compound	functional	remark	result
TaNi₃ (100) [Pmmn]/Au (111) [Fm-3m] junction	r2SCAN+rVV10	-	work of separation 3.37 J/m²; shortest distance across 2.51 Å; contact potential -0.238 eV
Ta (100) [Im-3m]/Lu₂Si₂O₇ (110) [C2/m] junction	r2SCAN+rVV10	this method failed a lab check: work of separation	work of separation 1.83 J/m²
Nd (0001) [P6₃/mmc]/Ag₂SiS₃ (10-1) [P2₁/c] junction	r2SCAN+rVV10	this method failed a lab check: work of separation	work of separation 1.98 J/m²
Pm-3m BaSnO3(100) on I41/amd HfSiO4(110)	r2SCAN+rVV10	-	work of separation 1.33 J/m²; shortest distance across 2.01 Å; interface dipole -1.85 eV